DFT results

Calculations on the neutral Ru vacancy in AuRu2La5 (Fmmm) (32-atom simulation cell) with r²SCAN yield a density of states within about 0.4 eV of the Fermi level of 0.970 states/eV per atom. Calculations on Ta7NbC4 (Pm) with r²SCAN yield a density of states within about 0.4 eV of the Fermi level of 0.234 states/eV per atom, a shear modulus (Hill average) of 155.5 GPa, a Young's modulus (Hill average) of 391.2 GPa, an energy of mixing from Nb2C and Ta2C in the Pnma structure of 2.793 meV/atom, a Poisson's ratio (Hill average) of 0.258 and a longitudinal speed of sound in a polycrystal of 5.815 km/s. Calculations on CuAuBa (P-6m2) with HSE (remark: doubtful) yield a density of states within about 0.4 eV of the Fermi level of 0.331 states/eV per atom. Calculations on As substituting for Pt in A15 Mo3Pt (Pm-3n) (25% As) with HSE12s yield a density of states within about 0.4 eV of the Fermi level of 0.645 states/eV per atom.